Calculated properties

TiSSe, Se-site Br (Br_Se) in a sheet, 25% Br by r2SCAN (remark: doubtful) -> work function φ 5.07 eV